Relaxed structures from a DFT study of interstitial Ni in Ge4SeS3 (P-1)

They can include metastable forms and reference structures, such as a clean host or a free molecule. Learned potentials proposed many of the starting structures, and made any amorphous part.

A periodic cell (Ge32NiS24Se8, charge +2), relaxed in r2SCAN+rVV10 with forces of up to 0.16 eV/Å left:
65
Lattice="2.3529 -11.3034 -0.0003 -11.5463 -0.0593 -0.0006 -3.515 2.8268 -10.6645" pbc="T T T"
Ni -12.39 -2.873 -10.437
Ge -8.166 -1.716 -9.599
Ge -6.868 -7.434 -9.487
Ge -1.106 -7.401 -9.457
Ge -4.446 -4.635 -9.361
Ge -11.485 0.949 -9.375
Ge -5.767 1.057 -9.396
Ge -10.241 -4.749 -9.299
S -9.232 -7.918 -9.136
S -3.481 -7.82 -9.087
S -6.847 -5.02 -9.099
S -10.567 -2.336 -9.064
S -4.616 -2.195 -9.057
Ge -2.354 -1.725 -9.141
S -13.901 0.539 -9.067
S -8.178 0.673 -9.077
S -12.638 -5.026 -9.019
Se -7.603 -2.172 -7.066
Se -0.585 -7.78 -6.961
S -9.708 -5.118 -6.971
S -3.976 -5.038 -7.01
S -10.998 0.58 -7.01
S -5.251 0.663 -7.013
Se -6.331 -7.846 -6.912
Ge -9.606 -7.53 -6.769
Se -1.824 -2.125 -6.777
Ge -3.783 -7.441 -6.712
Ge -7.349 -4.657 -6.742
Ge -5.137 -1.725 -6.658
Ge -8.603 0.901 -6.684
Ge -2.887 1.01 -6.653
Ge -1.629 -4.672 -6.631
Ge -10.865 -1.793 -6.637
Ge -7.406 -6.984 -4.534
Ge -9.852 -9.516 -4
Ge -4.121 -9.498 -3.956
Ge -1.898 -6.724 -3.953
Ge -11.11 -3.829 -3.958
Ge -5.38 -3.839 -3.939
Ge -8.896 -1.1 -3.941
Ge -3.154 -1.017 -3.904
S -7.457 -9.273 -3.75
Se -5.079 -6.363 -3.779
S -1.735 -9.123 -3.658
Se -10.914 -6.346 -3.675
S -8.747 -3.511 -3.656
Se -12.163 -0.719 -3.716
Se -6.372 -0.725 -3.745
S -3.016 -3.432 -3.646
S -7.912 -6.373 -1.662
S -4.588 -9.161 -1.577
S 1.214 -9.081 -1.563
S -2.302 -6.275 -1.615
S -0.086 -3.446 -1.617
S -9.272 -0.698 -1.579
S -5.841 -3.485 -1.543
S -3.501 -0.613 -1.54
Ge -10.225 -6.795 -1.366
Ge -6.993 -9.552 -1.341
Ge -1.227 -9.482 -1.303
Ge -4.688 -6.744 -1.27
Ge -8.233 -3.861 -1.314
Ge -2.46 -3.863 -1.325
Ge -11.657 -1.105 -1.244
Ge -5.888 -1.054 -1.244

A periodic cell (Ge32NiS24Se8, charge +2, atomic moments summing to 1.7 μB), relaxed in r2SCAN+rVV10 with forces of up to 0.12 eV/Å left:
65
Lattice="2.3529 -11.3034 -0.0003 -11.5463 -0.0593 -0.0006 -3.515 2.8268 -10.6645" pbc="T T T"
Ni -12.395 -2.922 -10.366
Ge -6.843 -7.443 -9.451
Ge -1.143 -7.36 -9.539
Ge -8.099 -1.734 -9.543
Ge -4.465 -4.609 -9.371
Ge -11.476 0.968 -9.366
Ge -5.747 1.063 -9.391
Ge -10.157 -4.753 -9.275
S -9.213 -7.908 -9.123
S -3.488 -7.805 -9.107
S -6.855 -5.026 -9.096
S -12.591 -4.925 -9.068
S -10.493 -2.342 -9.057
S -4.651 -2.167 -9.057
Ge -2.387 -1.639 -9.137
S -13.906 0.632 -9.05
S -8.149 0.655 -9.08
Se -0.595 -7.703 -7.017
S -9.678 -5.111 -6.951
S -3.959 -5.003 -7.018
Se -7.593 -2.169 -7.012
S -10.968 0.586 -7.006
S -5.244 0.685 -7.009
Se -6.329 -7.829 -6.907
Ge -9.609 -7.521 -6.76
Se -1.841 -2.057 -6.765
Ge -3.781 -7.409 -6.72
Ge -7.317 -4.668 -6.732
Ge -1.622 -4.593 -6.651
Ge -5.12 -1.712 -6.664
Ge -8.578 0.923 -6.688
Ge -2.89 1.089 -6.654
Ge -10.862 -1.785 -6.636
Ge -7.453 -6.971 -4.393
Ge -9.868 -9.546 -4.004
Ge -4.136 -9.512 -3.972
Ge -1.907 -6.724 -3.975
Ge -5.354 -3.866 -3.967
Ge -11.145 -3.857 -3.919
Ge -8.905 -1.107 -3.921
Ge -3.164 -1.035 -3.906
Se -5.073 -6.391 -3.792
S -7.464 -9.297 -3.742
S -1.752 -9.124 -3.685
Se -10.931 -6.383 -3.744
Se -12.176 -0.743 -3.703
Se -6.388 -0.743 -3.743
S -8.761 -3.53 -3.635
S -3.007 -3.445 -3.631
S -7.96 -6.44 -1.737
S -4.589 -9.179 -1.594
S 1.182 -9.111 -1.595
S -2.294 -6.294 -1.612
S -5.85 -3.524 -1.561
S -0.075 -3.463 -1.569
S -9.276 -0.716 -1.565
S -3.534 -0.626 -1.548
Ge -10.351 -6.815 -1.384
Ge -8.162 -4.037 -1.401
Ge -6.989 -9.566 -1.344
Ge -1.258 -9.498 -1.32
Ge -4.675 -6.763 -1.28
Ge -2.449 -3.885 -1.297
Ge -11.656 -1.113 -1.226
Ge -5.917 -1.069 -1.242

A periodic cell (Ge32NiS24Se8, charge +4), relaxed in r2SCAN+rVV10:
65
Lattice="2.3529 -11.3034 -0.0003 -11.5463 -0.0593 -0.0006 -3.515 2.8268 -10.6645" pbc="T T T"
Ge -6.833 -7.466 -9.507
Ge -12.518 -7.556 -9.409
Ge -4.472 -4.632 -9.408
Ge -2.284 -1.732 -9.43
Ge -11.507 1.003 -9.359
Ge -10.343 -4.496 -9.296
Ge -8.285 -1.749 -9.252
Ge -5.622 0.931 -9.331
S -3.347 -7.941 -9.1
S -9.199 -7.849 -9.105
S -12.579 -5.077 -9.114
S -6.824 -5.078 -9.117
S -4.652 -2.222 -9.051
S -8.101 0.537 -9.09
S -13.908 0.622 -9.071
S -10.603 -2.114 -9.008
S -9.682 -5.064 -7.122
S -3.887 -5.104 -7.085
Se -6.263 -7.873 -7.047
Se -7.545 -2.249 -7.003
S -5.167 0.573 -6.972
Se -0.513 -7.799 -6.916
Se -1.869 -2.134 -6.907
S -11.031 0.736 -6.946
Ge -9.555 -7.492 -6.755
Ge -3.737 -7.504 -6.755
Ge -7.299 -4.777 -6.78
Ge -1.561 -4.644 -6.676
Ge -5.018 -1.818 -6.708
Ge -2.78 0.969 -6.682
Ge -8.641 0.945 -6.643
Ge -11.1 -1.548 -6.117
Ge -4.022 -9.589 -4.008
Ge -9.896 -9.446 -3.982
Ge -7.62 -6.767 -4.013
Ge -1.811 -6.781 -3.98
Ge -5.324 -3.888 -3.994
Ge -3.179 -1.086 -3.959
Se -5.1 -6.431 -3.884
Ge -11.165 -3.891 -3.915
Ge -8.863 -1.02 -3.88
Se -12.177 -0.701 -3.762
S -2.981 -3.489 -3.657
S -8.798 -3.438 -3.717
S -1.677 -9.175 -3.629
S -7.503 -9.137 -3.638
Se -10.891 -6.38 -3.6
Se -6.335 -0.797 -3.616
S -4.58 -9.156 -1.597
S 1.223 -9.156 -1.588
S -2.316 -6.326 -1.585
S -7.943 -6.202 -1.586
S -0.097 -3.46 -1.558
S -3.433 -0.693 -1.567
Ge -4.56 -6.845 -1.532
S -5.873 -3.666 -1.549
S -9.266 -0.643 -1.517
Ge -8.326 -3.782 -1.4
Ge -1.164 -9.571 -1.261
Ge -7 -9.519 -1.288
Ge -2.49 -3.87 -1.308
Ge -11.636 -1.102 -1.197
Ge -10.359 -6.849 -1.064
Ge -5.753 -1.142 -1.103
Ni -6.073 -5.664 -0.264

A periodic cell (Ge32NiS24Se8), relaxed in r2SCAN+rVV10 with forces of up to 0.22 eV/Å left:
65
Lattice="2.3529 -11.3034 -0.0003 -11.5463 -0.0593 -0.0006 -3.515 2.8268 -10.6645" pbc="T T T"
Ni -9.598 -2.788 -10.62
Ge -10.223 -4.819 -9.485
Ge -7.741 -1.812 -9.495
Ge -6.843 -7.447 -9.405
Ge -1.045 -7.412 -9.416
Ge -5.657 1.033 -9.368
Ge -4.499 -4.605 -9.333
Ge -13.679 -1.899 -9.344
Ge -11.34 0.88 -9.31
S -9.188 -7.862 -9.07
S -3.418 -7.851 -9.097
S -12.658 -5.065 -9.098
S -6.877 -5.035 -9.06
S -4.635 -2.212 -9.054
S -10.833 -1.906 -9.11
S -13.751 0.529 -9.094
S -8.035 0.604 -9.096
S -9.774 -4.972 -7.094
S -3.958 -5.04 -6.992
Se -7.604 -2.152 -6.973
S -5.116 0.623 -7.014
Se -6.309 -7.822 -6.933
Se -0.545 -7.803 -6.929
S -10.905 0.653 -6.929
Ge -9.592 -7.395 -6.755
Se -1.798 -2.143 -6.828
Ge -3.8 -7.444 -6.74
Ge -7.416 -4.661 -6.711
Ge -1.581 -4.665 -6.71
Ge -10.774 -1.801 -6.741
Ge -5.054 -1.787 -6.72
Ge -8.515 0.96 -6.715
Ge -2.721 0.963 -6.745
Ge -9.927 -9.55 -3.952
Ge -7.72 -6.759 -3.95
Ge -1.899 -6.777 -3.964
Ge -11.138 -3.903 -3.967
Ge -5.335 -3.866 -3.956
Ge -8.871 -1.066 -3.951
Ge -4.106 -9.547 -3.945
Ge -3.092 -1.086 -3.948
Se -5.183 -6.408 -3.796
Se -10.957 -6.425 -3.68
S -8.757 -3.485 -3.707
Se -12.121 -0.776 -3.713
Se -6.35 -0.753 -3.66
S -1.755 -9.162 -3.609
S -7.56 -9.145 -3.639
S -2.973 -3.498 -3.645
S 1.182 -9.161 -1.568
S -4.645 -9.127 -1.555
S -8.052 -6.267 -1.551
S -2.366 -6.306 -1.569
S -5.852 -3.607 -1.554
S -0.036 -3.508 -1.59
S -9.258 -0.677 -1.579
S -3.453 -0.694 -1.557
Ge -4.669 -6.774 -1.384
Ge -8.285 -3.843 -1.36
Ge -7.053 -9.57 -1.272
Ge -2.439 -3.867 -1.289
Ge -1.203 -9.576 -1.236
Ge -11.626 -1.145 -1.214
Ge -10.433 -6.807 -1.148
Ge -5.81 -1.15 -1.131

A periodic cell (Ge32NiS24Se8, atomic moments summing to 1.4 μB), relaxed in r2SCAN+rVV10 with forces of up to 0.14 eV/Å left:
65
Lattice="2.3529 -11.3034 -0.0003 -11.5463 -0.0593 -0.0006 -3.515 2.8268 -10.6645" pbc="T T T"
Ge -12.605 -7.447 -9.567
Ge -6.892 -7.395 -9.464
Ge -10.269 -4.662 -9.36
Ge -4.579 -4.563 -9.419
Ge -8.004 -1.787 -9.435
Ge -2.226 -1.8 -9.415
Ge -11.408 1.021 -9.371
Ge -5.678 1.045 -9.436
S -3.458 -7.816 -9.242
S -12.676 -5.057 -9.085
S -6.949 -4.987 -9.056
S -10.378 -2.235 -9.08
S -13.784 0.553 -9.099
S -8.052 0.647 -9.083
S -9.235 -7.867 -9.027
S -4.619 -2.164 -9.027
Se -0.576 -7.82 -7.006
S -9.771 -5.037 -6.967
S -3.98 -5.047 -7.009
S -10.88 0.593 -7.007
S -5.101 0.714 -7.014
Se -6.363 -7.782 -6.948
Ge -3.937 -7.373 -6.945
Se -1.719 -2.178 -6.918
Se -7.527 -2.119 -6.918
Ge -7.401 -4.65 -6.656
Ge -1.584 -4.711 -6.71
Ge -10.752 -1.819 -6.703
Ge -8.512 0.979 -6.707
Ge -2.686 0.973 -6.727
Ge -9.588 -7.425 -6.61
Ge -5.031 -1.728 -6.626
Ni -2.51 -8.658 -5.714
Ge -4.145 -9.521 -4.002
Ge -1.956 -6.771 -4
Ge -7.73 -6.748 -3.95
Ge -11.094 -3.935 -3.986
Ge -5.322 -3.859 -3.961
Ge -8.868 -1.132 -3.976
Ge -9.941 -9.557 -3.948
Ge -3.079 -1.105 -3.944
Se -10.951 -6.466 -3.773
Se -12.117 -0.782 -3.752
Se -6.352 -0.73 -3.773
S -7.566 -9.156 -3.666
Se -5.202 -6.373 -3.716
S -8.722 -3.532 -3.663
S -1.758 -9.167 -3.617
S -2.95 -3.509 -3.646
S -4.634 -9.141 -1.618
S -8.116 -6.342 -1.573
S -5.809 -3.507 -1.589
S -0.012 -3.531 -1.603
S -9.239 -0.693 -1.602
S -3.464 -0.713 -1.558
S 1.188 -9.17 -1.546
S -2.347 -6.325 -1.537
Ge -7.015 -9.566 -1.317
Ge 1.054 -6.73 -1.255
Ge -8.206 -3.92 -1.294
Ge -2.414 -3.921 -1.284
Ge -11.605 -1.171 -1.265
Ge -5.858 -1.097 -1.251
Ge -4.715 -6.731 -1.214
Ge -1.165 -9.631 -1.135

A periodic cell (Ge32NiS24Se8, charge +1, atomic moments summing to 0.9 μB), relaxed in r2SCAN+rVV10 with forces of up to 0.20 eV/Å left:
65
Lattice="2.3529 -11.3034 -0.0003 -11.5463 -0.0593 -0.0006 -3.515 2.8268 -10.6645" pbc="T T T"
Ge -7.671 -1.785 -9.488
Ge -12.578 -7.502 -9.414
Ge -6.824 -7.45 -9.41
Ge -2.209 -1.799 -9.365
Ge -5.619 1.032 -9.35
Ge -10.364 -4.552 -9.338
Ge -4.506 -4.626 -9.331
Ge -11.426 0.98 -9.323
S -9.192 -7.875 -9.075
S -3.403 -7.86 -9.097
S -12.696 -5.094 -9.088
S -6.882 -5.048 -9.053
S -10.755 -2.165 -9.073
S -13.809 0.565 -9.054
S -8.008 0.591 -9.115
S -4.643 -2.218 -9.034
S -9.775 -5.024 -7.051
S -3.963 -5.049 -6.992
Se -7.597 -2.163 -6.97
S -10.899 0.628 -6.966
S -5.14 0.621 -6.98
Se -6.297 -7.847 -6.949
Se -0.542 -7.802 -6.916
Se -1.787 -2.142 -6.853
Ge -3.789 -7.456 -6.732
Ge -9.591 -7.435 -6.73
Ge -7.403 -4.675 -6.711
Ge -1.598 -4.664 -6.689
Ge -10.791 -1.77 -6.661
Ge -5.06 -1.783 -6.679
Ge -8.505 0.94 -6.724
Ge -2.751 0.97 -6.69
Ge -4.072 -9.579 -3.969
Ge -9.916 -9.536 -3.961
Ge -7.714 -6.761 -3.983
Ge -1.868 -6.806 -4.002
Ge -5.339 -3.883 -3.978
Se -5.171 -6.415 -3.854
Ge -11.166 -3.887 -3.947
Ge -3.111 -1.084 -3.939
Ge -8.875 -1.047 -3.912
Se -10.946 -6.41 -3.694
S -8.791 -3.463 -3.684
S -2.986 -3.501 -3.653
Se -12.131 -0.763 -3.73
S -1.722 -9.191 -3.625
S -7.542 -9.142 -3.647
Se -6.347 -0.781 -3.62
S 1.197 -9.16 -1.577
S -4.62 -9.13 -1.583
S -8.064 -6.27 -1.589
S -2.332 -6.326 -1.605
S -5.873 -3.629 -1.555
S -0.084 -3.484 -1.574
Ge -4.62 -6.792 -1.471
S -3.434 -0.709 -1.548
S -9.28 -0.643 -1.548
Ge -8.31 -3.853 -1.351
Ge -7.04 -9.526 -1.289
Ge -2.461 -3.892 -1.315
Ge -1.186 -9.583 -1.246
Ge -10.434 -6.809 -1.177
Ge -11.664 -1.104 -1.229
Ge -5.784 -1.155 -1.096
Ni -5.95 -5.491 -0.108

A periodic cell (Ge32NiS24Se8, charge +3, atomic moments summing to 0.9 μB), relaxed in r2SCAN+rVV10 with forces of up to 0.10 eV/Å left:
65
Lattice="2.3529 -11.3034 -0.0003 -11.5463 -0.0593 -0.0006 -3.515 2.8268 -10.6645" pbc="T T T"
Ni -12.415 -2.894 -10.395
Ge -1.152 -7.349 -9.554
Ge -8.124 -1.724 -9.578
Ge -6.849 -7.458 -9.48
Ge -4.439 -4.627 -9.36
Ge -11.477 0.945 -9.363
Ge -5.765 1.066 -9.402
Ge -10.16 -4.757 -9.269
S -9.215 -7.926 -9.142
S -3.494 -7.8 -9.108
S -6.831 -5.037 -9.109
S -12.596 -4.903 -9.06
S -4.615 -2.181 -9.063
Ge -2.373 -1.657 -9.113
S -13.904 0.593 -9.063
S -8.167 0.655 -9.077
S -10.509 -2.346 -9.046
Se -0.596 -7.714 -7.032
S -9.67 -5.124 -6.957
S -3.952 -5.021 -7.013
Se -7.579 -2.188 -7.044
S -10.979 0.57 -7.005
S -5.256 0.678 -7.017
Se -6.308 -7.858 -6.91
Ge -9.614 -7.541 -6.781
Ge -7.304 -4.678 -6.754
Se -1.822 -2.083 -6.767
Ge -3.754 -7.428 -6.722
Ge -5.12 -1.715 -6.657
Ge -8.583 0.888 -6.685
Ge -1.616 -4.62 -6.644
Ge -10.846 -1.796 -6.628
Ge -2.908 1.08 -6.646
Ge -7.393 -7.024 -4.557
Ge -9.843 -9.528 -4.012
Ge -4.136 -9.489 -3.97
Ge -1.912 -6.709 -3.966
Ge -5.381 -3.861 -3.972
Ge -11.151 -3.835 -3.921
Ge -8.911 -1.093 -3.91
Ge -3.184 -1.008 -3.891
Se -5.081 -6.375 -3.768
Se -6.397 -0.724 -3.751
S -7.445 -9.308 -3.745
S -1.747 -9.106 -3.687
Se -10.929 -6.351 -3.698
Se -12.192 -0.723 -3.686
S -8.774 -3.526 -3.577
S -3.042 -3.421 -3.61
S -7.929 -6.447 -1.663
S -4.573 -9.178 -1.581
S 1.188 -9.081 -1.575
S -2.294 -6.28 -1.614
S -0.102 -3.446 -1.591
S -9.281 -0.721 -1.562
S -5.886 -3.503 -1.547
S -3.558 -0.602 -1.539
Ge -10.292 -6.814 -1.385
Ge -8.151 -4.057 -1.386
Ge -6.977 -9.567 -1.331
Ge -1.27 -9.467 -1.324
Ge -4.665 -6.765 -1.253
Ge -2.46 -3.874 -1.29
Ge -5.947 -1.029 -1.25
Ge -0.119 -1.044 -1.219

A periodic cell (Ge32NiS24Se8, charge +2, atomic moments summing to 1.7 μB), relaxed in r2SCAN+rVV10 with forces of up to 0.15 eV/Å left:
65
Lattice="2.3529 -11.3034 -0.0003 -11.5463 -0.0593 -0.0006 -3.515 2.8268 -10.6645" pbc="T T T"
Ge -6.926 -7.373 -9.451
Ge -1.086 -7.373 -9.543
Ge -10.283 -4.637 -9.371
Ge -4.602 -4.531 -9.375
Ge -8.003 -1.791 -9.421
Ge -2.225 -1.83 -9.408
Ge -11.386 1 -9.368
Ge -5.684 1.04 -9.404
S -3.491 -7.815 -9.219
S -12.69 -5.055 -9.084
S -6.971 -4.96 -9.057
S -10.384 -2.22 -9.082
S -13.77 0.533 -9.131
S -8.048 0.645 -9.074
S -9.254 -7.872 -9.038
S -4.625 -2.145 -9.006
Se -0.593 -7.863 -7.002
Se -6.388 -7.78 -6.954
Ge -4.004 -7.31 -6.96
S -9.798 -5.02 -6.989
S -4.01 -5.003 -7.01
S -10.885 0.592 -7.001
S -5.052 0.769 -6.977
Se -1.727 -2.175 -6.91
Se -7.542 -2.099 -6.907
Ge -2.612 0.921 -6.794
Ge -1.593 -4.693 -6.714
Ge -7.425 -4.632 -6.665
Ge -10.754 -1.826 -6.708
Ge -8.524 0.968 -6.714
Ge -9.618 -7.398 -6.639
Ge -5.049 -1.719 -6.6
Ni -2.562 -8.545 -5.631
Ge -7.724 -6.768 -3.954
Ge -11.119 -3.891 -3.985
Ge -5.323 -3.848 -3.98
Ge -8.898 -1.121 -3.98
Ge -3.057 -1.116 -3.953
Ge -9.893 -9.581 -3.949
Ge -4.07 -9.573 -3.901
Ge -1.855 -6.862 -3.889
Se -10.98 -6.449 -3.765
Se -5.231 -6.364 -3.763
Se -6.359 -0.725 -3.767
S -7.517 -9.177 -3.663
S -8.741 -3.526 -3.687
S -2.936 -3.533 -3.681
Se -12.098 -0.794 -3.746
S -1.668 -9.257 -3.585
S 1.23 -9.172 -1.55
S -4.64 -9.133 -1.637
S -8.124 -6.331 -1.6
S -2.355 -6.35 -1.631
S -5.818 -3.501 -1.623
S -0.021 -3.526 -1.608
S -3.437 -0.761 -1.555
S -9.233 -0.707 -1.602
Ge -7.023 -9.597 -1.327
Ge -4.747 -6.711 -1.284
Ge -8.217 -3.899 -1.328
Ge -2.415 -3.901 -1.343
Ge -11.6 -1.17 -1.26
Ge -10.476 -6.796 -1.233
Ge -5.842 -1.106 -1.238
Ge -1.093 -9.688 -1.09

A periodic cell (Ge32NiS24Se8, charge +2, atomic moments summing to 1.7 μB), relaxed in r2SCAN+rVV10 with forces of up to 0.15 eV/Å left:
65
Lattice="2.3529 -11.3034 -0.0003 -11.5463 -0.0593 -0.0006 -3.515 2.8268 -10.6645" pbc="T T T"
Ge -6.941 -7.351 -9.458
Ge -8.026 -1.797 -9.535
Ge -5.704 1.086 -9.462
Ge -1.076 -7.388 -9.448
Ge -10.275 -4.658 -9.376
Ge -4.489 -4.654 -9.37
Ge -13.719 -1.786 -9.434
Ge -11.569 1.082 -9.388
S -8.121 0.663 -9.236
S -9.294 -7.816 -9.077
S -3.473 -7.828 -9.111
S -12.668 -5.035 -9.088
S -10.359 -2.22 -9.113
S -4.538 -2.228 -9.146
S -6.918 -4.968 -9.044
S -13.915 0.626 -8.994
Se -6.384 -7.74 -6.965
S -9.778 -5.001 -6.993
S -3.959 -5.034 -7.009
Se -7.439 -2.085 -6.995
S -10.945 0.628 -7.03
S -5.278 0.562 -7.03
Ge -8.704 1.148 -6.973
Se -0.634 -7.743 -6.93
Se -1.678 -2.111 -6.939
Ge -4.894 -1.856 -6.814
Ge -10.717 -1.809 -6.754
Ge -9.664 -7.413 -6.676
Ge -3.816 -7.428 -6.739
Ge -1.573 -4.645 -6.71
Ge -7.42 -4.658 -6.648
Ge -2.861 1.061 -6.59
Ni -7.122 0.084 -5.66
Ge -9.94 -9.54 -3.982
Ge -7.708 -6.746 -3.983
Ge -1.937 -6.718 -3.997
Ge -11.109 -3.882 -4.013
Ge -5.289 -3.886 -3.981
Ge -4.074 -9.62 -3.882
Ge -8.804 -1.122 -3.948
Ge -3.088 -1.113 -3.95
Se -10.968 -6.412 -3.77
Se -5.176 -6.436 -3.772
Se -12.102 -0.764 -3.756
S -1.787 -9.155 -3.701
S -7.584 -9.139 -3.694
S -8.72 -3.485 -3.733
S -2.925 -3.508 -3.69
Se -6.242 -0.855 -3.62
S -4.658 -9.196 -1.634
S 1.121 -9.125 -1.622
S -8.102 -6.306 -1.628
S -2.308 -6.332 -1.62
S -5.76 -3.602 -1.58
S 0.005 -3.493 -1.633
S -9.265 -0.653 -1.644
S -3.404 -0.678 -1.546
Ge -1.243 -9.551 -1.297
Ge -7.079 -9.543 -1.349
Ge -10.475 -6.754 -1.277
Ge -4.683 -6.75 -1.301
Ge -8.188 -3.896 -1.342
Ge -2.381 -3.915 -1.342
Ge -11.632 -1.142 -1.287
Ge -5.696 -1.232 -0.965

A periodic cell (Ge32NiS24Se8, charge +1, atomic moments summing to 0.9 μB), relaxed in r2SCAN+rVV10 with forces of up to 0.11 eV/Å left:
65
Lattice="2.3529 -11.3034 -0.0003 -11.5463 -0.0593 -0.0006 -3.515 2.8268 -10.6645" pbc="T T T"
Ni -12.331 -3.004 -10.318
Ge -1.126 -7.377 -9.512
Ge -8.08 -1.735 -9.538
Ge -6.835 -7.444 -9.439
Ge -4.458 -4.623 -9.36
Ge -11.457 0.974 -9.374
Ge -5.739 1.062 -9.401
Ge -10.207 -4.72 -9.329
Ge -2.306 -1.704 -9.15
S -9.215 -7.907 -9.111
S -3.486 -7.814 -9.105
S -12.624 -4.982 -9.052
S -6.851 -5.022 -9.091
S -10.462 -2.302 -9.063
S -4.591 -2.184 -9.058
S -13.87 0.577 -9.059
S -8.133 0.663 -9.086
Se -0.589 -7.743 -7.005
S -9.696 -5.091 -6.986
S -3.962 -5.015 -7.006
Se -7.561 -2.152 -7.019
S -10.954 0.597 -7.01
S -5.214 0.669 -7.018
Se -6.347 -7.808 -6.918
Se -1.791 -2.091 -6.76
Ge -9.61 -7.496 -6.741
Ge -3.809 -7.421 -6.714
Ge -7.334 -4.657 -6.723
Ge -5.087 -1.721 -6.671
Ge -8.574 0.956 -6.693
Ge -2.858 1.052 -6.669
Ge -1.612 -4.634 -6.642
Ge -10.81 -1.782 -6.648
Ge -7.552 -6.892 -4.237
Ge -9.918 -9.525 -3.97
Ge -4.132 -9.524 -3.972
Ge -1.916 -6.743 -3.989
Ge -11.122 -3.866 -3.985
Ge -8.901 -1.11 -3.959
Ge -5.365 -3.852 -3.945
Ge -3.148 -1.049 -3.921
Se -10.958 -6.388 -3.767
Se -5.125 -6.385 -3.79
S -7.512 -9.241 -3.734
S -1.752 -9.144 -3.671
S -8.76 -3.504 -3.694
S -2.995 -3.461 -3.66
Se -12.168 -0.734 -3.72
Se -6.38 -0.747 -3.742
S -8.04 -6.358 -1.724
S -4.613 -9.171 -1.605
S 1.17 -9.117 -1.578
S -2.319 -6.296 -1.623
S -5.824 -3.523 -1.56
S -0.065 -3.473 -1.621
S -9.279 -0.688 -1.588
S -3.504 -0.65 -1.554
Ge -7.012 -9.554 -1.352
Ge -1.238 -9.525 -1.303
Ge -10.45 -6.766 -1.311
Ge -4.699 -6.754 -1.29
Ge -8.234 -3.937 -1.328
Ge -2.447 -3.885 -1.327
Ge -11.653 -1.124 -1.249
Ge -5.886 -1.1 -1.239

A periodic cell (Ge32NiS24Se8), relaxed in r2SCAN+rVV10 with forces of up to 0.24 eV/Å left:
65
Lattice="2.3529 -11.3034 -0.0003 -11.5463 -0.0593 -0.0006 -3.515 2.8268 -10.6645" pbc="T T T"
Ni -11.861 -5.599 -10.612
Ge -12.555 -7.631 -9.541
Ge -6.822 -7.422 -9.386
Ge -10.007 -4.665 -9.442
Ge -13.682 -1.943 -9.373
Ge -7.98 -1.78 -9.416
Ge -11.457 0.993 -9.353
Ge -5.665 1.042 -9.362
Ge -4.38 -4.705 -9.288
S -9.185 -7.895 -9.074
S -3.429 -7.854 -9.094
S -1.535 -4.658 -9.093
S -10.34 -2.252 -9.11
S -4.526 -2.273 -9.1
S -13.822 0.609 -9.074
S -8.053 0.633 -9.082
S -6.91 -5.03 -9.048
S -9.816 -5.049 -7.056
Se -0.585 -7.688 -7.022
S -10.887 0.581 -7.014
S -5.117 0.603 -7.019
Se -6.329 -7.822 -6.906
S -4.021 -5.042 -6.906
Se -7.48 -2.162 -6.926
Se -1.729 -2.059 -6.854
Ge -4.939 -1.81 -6.752
Ge -2.753 1.053 -6.752
Ge -9.633 -7.438 -6.726
Ge -3.809 -7.445 -6.708
Ge -7.422 -4.694 -6.714
Ge -1.606 -4.641 -6.713
Ge -10.743 -1.821 -6.738
Ge -8.521 0.957 -6.72
Ge -9.947 -9.543 -3.955
Ge -4.154 -9.543 -3.975
Ge -1.973 -6.741 -3.968
Ge -11.085 -3.853 -3.953
Ge -5.316 -3.866 -3.959
Ge -7.712 -6.785 -3.948
Ge -8.838 -1.158 -3.938
Ge -3.101 -1.094 -3.948
Se -10.996 -6.395 -3.792
S -7.546 -9.201 -3.693
Se -5.21 -6.4 -3.718
Se -6.351 -0.751 -3.686
Se -12.145 -0.743 -3.706
S -1.802 -9.143 -3.645
S -8.708 -3.54 -3.579
S -2.939 -3.498 -3.647
S -4.68 -9.162 -1.579
S 1.148 -9.082 -1.575
S -2.325 -6.333 -1.588
S -5.766 -3.552 -1.571
S -0.024 -3.492 -1.592
S -3.469 -0.674 -1.569
S -8.137 -6.45 -1.535
S -9.283 -0.654 -1.542
Ge -6.993 -9.602 -1.42
Ge -1.251 -9.56 -1.26
Ge 0.989 -6.658 -1.306
Ge -2.408 -3.908 -1.287
Ge -4.705 -6.726 -1.228
Ge -8.142 -3.977 -1.195
Ge -5.832 -1.129 -1.178
Ge -0.12 -1.077 -1.196
